compound	symmetry	system	theory	remark	result
hydroxylated m-HfO2(-111) slab, 2.3 OH nm⁻² terminal and 2.3 OH nm⁻² bridging, after exchanging 4.6 OH per nm² for F	-	one impact of a neutral 25 eV Ar atom, incident along the normal, aimed at a point 0.1 Å from the highest Hf atom, on a line that passes 1.88 Å from F 0.6 Å above the top and 0.10 Å from Hf 0.4 Å below the top, slab at 0 K	RPBE on r2SCAN geometries	not checked against measurements; one trajectory, not a mean; too near zero to tell its sign	net energy change of the relaxed slab plus any departed species at rest, relative to the pristine slab and the free projectile -0.02 eV
(001) superlattice composed of the perovskites SrTiO3 and SrZrO3	-	2 and 2 cation planes in turn, stress-free, space group Pmc21, pseudocubic axes a ≤ b	DFT-LDA	not checked against measurements; omits the quantum motion that keeps real SrTiO3 non-polar	mean polar displacement Δ_Ti along a 0.121 angstrom; average polar displacement of Ti along b 0.121 angstrom; mean Ti polar displacement along the c axis 0.000 angstrom
α-cristobalite SiO2(101) surface with 4.9 single silanol groups per nm²	-	band of the Si-O stretch of O bonded to Ge and Si (mixed with the bend of OH bonded to Ge; Ge-O stretch of O bonded to Ge and Si; 2 modes per cell) at the reacting site before the step Ge-O-H* + Hf(NMe2)4 → Ge-O-Hf(NMe2)3* + HNMe2 (earlier: GeCl4 binds at O-H and loses Cl as HCl, then H2O replaces the grafted group's Cl with OH, releasing HCl (three times)), 1.6 nm² cell	DFT (PBEsol)	not checked against measurements	out-of-plane IR intensity per cell 330 km/mol
the reactant complex of the gas-phase oxidative addition RhCp + PH3 → RhH(PH2)Cp	-	triplet	ωB97M-V//ωB97X-D3(BJ)	not checked against measurements	ΔH(298 K) relative to separated reactants -139.4 kJ mol⁻¹
short-circuited TiN(111)/Pca2_1-ZrO2(001)/TiN(111) heterostructure with each electrode terminated by its Ti plane	-	8 cation planes thick, rock-salt TiN strained to fit the film, abrupt single-domain model, polarization counted from cubic fluorite, with 1/2 O removed and 1/2 N added for each outermost cation at its top interface, polarized toward the top interface	PBEsol with a finer k-mesh on r2SCAN+rVV10 geometries	the same calculation in HSE06 missed its lab check; a band edge is near the Fermi level in r2SCAN+rVV10, so carriers may spill into the film; electrons in the film probably pin an interface's barrier	electron Schottky barrier height with polarization pointing away from the interface 0.73 eV; φBn at the interface where P points from the film into the electrode 0.19 eV; hole Schottky barrier height with polarization pointing away from the interface 3.14 eV; hole SBH at the interface on the head side of the polarization vector 3.67 eV
trigonal Te	P3121	interstitial Zn	DD-RSH-CAM	an unsure finite-size correction; a lower state may be missing; spin-orbit coupling matters here, and is left out; a charge may not be stable; this method missed its lab check	transition level ε(0/2+) measured down from the CBM 0.12 eV
clean (2×2) adatom-reconstructed Si(111) surface, with rest atoms, after uptake of 7.8 Cl atoms/nm²	-	1.53 nm² cell	HSE06//r2SCAN+rVV10	a rebuilt layer, which a real surface needn't reach; r2SCAN+rVV10 missed its lab check on level shifts	ΔE_vac vs. the unmodified surface (referenced to the potential deep in the slab) 0.98 eV
bare monoclinic ZrO2(-111)	-	ordered monolayer of the phosphonic acid C11H25O4P (R-PO(OH)2 → RPO3H* + H*, R = 11-hydroxyundecyl, H* on a surface anion), 4.51 molecules per nm², 2 per cell	r2SCAN+rVV10 on rev-vdW-DF2 geometries	not checked against measurements; a proton has passed between the heads, so the equation gives their average form	monolayer formation energy per molecule from the uncoated substrate and the vapor (negative values favorable) -3.75 eV